First-principles data

CsCl-type ThTe(110) deposited on cubic GeTe(100) by r²SCAN+rVV10 with HSE06 band edges (remark: this method failed a lab check: a barrier's change between two metals on one substrate) => Schottky barrier height for electrons 0.147 eV, Schottky barrier height for holes 0.135 eV
vertical SnSe<sub>2</sub>/WTe<sub>2</sub> heterostructure of monolayers by r²SCAN+rVV10 (remark: unreliable, as it has next to no gap) => binding energy between the layers 15.3 meV/Å^2, vertical distance between the layers 3.68 angstrom, interface dipole 0.343 eV